ZnBaCl₄ (010) (space group Pbcn, no. 60) (terminated by 2 Cl over Ba, from the bulk band edges) was studied in r²SCAN+rVV10, where its E_vac − E_CBM equals 2.29 eV. Within hybrid DFT (HSE06), tetragonal perovskite strontium stannate (001) (terminated by SnO₂ over SrO, from the bulk band edges) is found to have an E_vac − E_CBM of 3.13 eV. Within hybrid DFT (HSE06), antimony phosphate (010) (space group P2₁/m, no. 11) (terminated by O over SbPO₂, from the bulk band edges) is found to have an E_vac − E_CBM of 3.36 eV. Within DFT (r2SCAN), the (101̄) surface plane of two-layer pseudowollastonite (calcium metasilicate) (terminated by O over Ca, from the bulk band edges) is found to have an E_vac − E_CBM of 2.28 eV. Within hybrid DFT (HSE06), Ba₂Ge (001) (space group Pnma, no. 62) (terminated by Ba over Ge, from the bulk band edges) is found to have an E_vac − E_CBM of 1.66 eV. Within hybrid DFT (HSE06), the (001) surface of low-temperature monoclinic BaBiO3 (space group P21/c) (ending in O over 2 Ba, from the bulk band edges) is found to have an E_vac − E_CBM of 2.26 eV. ordered Hf₀.₅Ti₀.₅O₂ (001) (space group I4₁/a, no. 88) (terminated by 2 O over HfTi, from the bulk band edges) was studied in hybrid DFT (HSE06), where its E_vac − E_CBM equals 3.71 eV. Within r²SCAN+U, the (100) surface of TlCrO3 (space group Pnma) (ending in 2 O over TlO, from the bulk band edges) is found to have an E_vac − E_CBM of 5.41 eV. Ga₂GeSe (001) (space group I4̄2d, no. 122) (terminated by a half layer of Ga over GeSe, from the bulk band edges) was studied in hybrid DFT (HSE06), where its E_vac − E_CBM equals 3.81 eV. Within hybrid DFT (HSE06), PdSiS₃ (001) (space group C2/m, no. 12) (terminated by S over Si, from the bulk band edges) is found to have an E_vac − E_CBM of 4.50 eV. Within DFT (r2SCAN), ZrBiAgS₄ (110) (space group Imma, no. 74) (terminated by a half layer of Ag over S, from the bulk band edges) is found to have an E_vac − E_CBM of 4.51 eV. Within hybrid DFT (HSE06), the (001) surface of BaAu2S2 (space group I41/amd) (ending in half a plane of Au over BaS2, from the bulk band edges) is found to have an E_vac − E_CBM of 2.62 eV. Within hybrid DFT (HSE06), the (10-11) surface of ZnIrF6 (space group R-3) (ending in half a plane of Zn over F, from the bulk band edges) is found to have an E_vac − E_CBM of 6.72 eV. Within hybrid DFT (HSE06), the (111) surface of Sc2Ti2O7 (space group C2/m) (ending in O over O and Sc, from the bulk band edges) is found to have an E_vac − E_CBM of 2.37 eV. Within hybrid DFT (HSE06), the (100) surface of Te2SO7 (space group Pmn21) (ending in O over Te, from the bulk band edges) is found to have an E_vac − E_CBM of 2.76 eV. Within r²SCAN+U, the (11-20) surface of Zn4CoO5 (space group P3m1) (ending in Zn4CoO5 over Zn4CoO5, pattern: 1 of 2 that end so, from the bulk band edges) is found to have an E_vac − E_CBM of 4.83 eV. Within DFT (r2SCAN), BaGe₂F₆ (111̄) (space group C2/c, no. 15) (terminated by F over Ge (out of GeF), F (out of GeF), F and Ge, from the bulk band edges) is found to have an E_vac − E_CBM of 2.08 eV. Within hybrid DFT (HSE06), pyrite-type osmium disulfide (111) (terminated by 3 S over S, from the bulk band edges) is found to have an E_vac − E_CBM of 5.97 eV. ordered Mg₀.₅Cd₀.₅GeAs₂ (110) (space group I4̄, no. 82) (terminated by As over MgGe, from the bulk band edges) was studied in hybrid DFT (HSE06), where its E_vac − E_CBM equals 4.12 eV. Within DFT (r2SCAN), BiGaPd₂Zr₂ (001) (space group I4̄2d, no. 122) (terminated by Zr over GaBi, from the bulk band edges) is found to have an E_vac − E_CBM of 3.60 eV. ordered Hg₀.₅Zn₀.₅Te (001) (space group I4̄2d, no. 122) (terminated by Hg (out of HgZn) over 2 Te, from the bulk band edges) was studied in hybrid DFT (HSE06), where its E_vac − E_CBM equals 4.15 eV. Within DFT (r2SCAN), the (100) surface of CsNH2SO3 (space group P21/c) (ending in H over O, from the bulk band edges) is found to have an E_vac − E_CBM of 0.26 eV. Within hybrid DFT (HSE06), Ca₃Ge₂P₄ (100) (space group P2₁/c, no. 14) (terminated by Ca (out of CaGe) over a half layer of P, Ge, 2 Ca, Ge (out of CaGe) and P, from the bulk band edges) is found to have an E_vac − E_CBM of 0.81 eV. Within hybrid DFT (HSE06), the (100) surface of K4SrU3O12 (space group Im-3m) (ending in half a plane of K4O2 over O, from the bulk band edges) is found to have an E_vac − E_CBM of 1.01 eV. Within r²SCAN+rVV10, BeMgTe₂ (101) (space group I4̄2d, no. 122) (terminated by a half layer of Te over Be, from the bulk band edges) is found to have an E_vac − E_CBM of 3.96 eV. The (101) surface of BaNiPdO4 (space group Imma) (ending in half a plane of Ni over Ba, from the bulk band edges) was studied in r²SCAN+U, where its E_vac − E_CBM equals 1.11 eV. The (010) surface of BaGa4Se7 (space group Pc) (ending in half a plane of Se over BaGaSe, from the bulk band edges) was studied in hybrid DFT (HSE06), where its E_vac − E_CBM equals 3.21 eV. Within hybrid DFT (HSE06), YLa₃O₆ (111) (space group Ia3̄, no. 206) (terminated by 3 O over 3 O and 3 O, from the bulk band edges) is found to have an E_vac − E_CBM of 1.41 eV. Within hybrid DFT (HSE06), AlSiP₃ (100) (space group Pnma, no. 62) (terminated by 3 P over Al₂Si₂, from the bulk band edges) is found to have an E_vac − E_CBM of 4.90 eV. K₂Co(CO₃)₂·4H₂O (102̄) (space group P2₁/c, no. 14) (terminated by H over K, from the bulk band edges) was studied in hybrid DFT (HSE06), where its E_vac − E_CBM equals 0.47 eV. Within hybrid DFT (HSE06), LiB₁₃C₂ (110) (space group Imma, no. 74) (terminated by B over C, from the bulk band edges) is found to have an E_vac − E_CBM of 2.73 eV. ordered Hg₀.₄Cd₀.₄Zn₀.₂Se (001) (space group I4̄m2, no. 119) (terminated by a half layer of Hg over Se and Cd, from the bulk band edges) was studied in hybrid DFT (HSE06), where its E_vac − E_CBM equals 4.88 eV.